Computed values

* isolated Rb⁰–W⁰ atom pair, lowest electronic state found, head-on collision, by centre-of-mass energy: scalar-relativistic Hartree-Fock (remark: not checked against measurements; lacks spin-orbit coupling, which matters here) closest-approach distance at 1 eV 2.704 Å, closest-approach distance at 3 eV 2.283 Å, closest-approach distance at 10 eV 1.854 Å, closest-approach distance at 30 eV 1.531 Å, closest-approach distance at 100 eV 1.207 Å
* isolated N⁰–Rb⁰ atom pair, lowest electronic state found, head-on collision, by centre-of-mass energy: scalar-relativistic Hartree-Fock (remark: not checked against measurements) closest-approach distance at 1 eV 2.189 Å, closest-approach distance at 3 eV 1.864 Å, closest-approach distance at 10 eV 1.390 Å, closest-approach distance at 30 eV 1.094 Å, closest-approach distance at 100 eV 0.846 Å, closest-approach distance at 300 eV 0.624 Å
* pair of neutral Ar atoms in vacuum, lowest electronic state found, head-on collision, by centre-of-mass energy: scalar-relativistic ωB97M-V (remark: the same calculation in r2SCAN missed its lab check on noble gases' repulsion below 80 eV) closest-approach distance at 1 eV 2.430 Å, closest-approach distance at 3 eV 2.121 Å, closest-approach distance at 10 eV 1.751 Å, closest-approach distance at 30 eV 1.373 Å, closest-approach distance at 100 eV 0.988 Å, closest-approach distance at 300 eV 0.719 Å
* isolated Rb⁰–Tl⁰ atom pair, lowest electronic state found, head-on collision, by centre-of-mass energy: scalar-relativistic PBE0 (remark: not checked against measurements; lacks spin-orbit coupling, which matters here) closest-approach distance at 1 eV 2.533 Å, closest-approach distance at 3 eV 2.248 Å, closest-approach distance at 10 eV 1.894 Å, closest-approach distance at 30 eV 1.569 Å, closest-approach distance at 100 eV 1.239 Å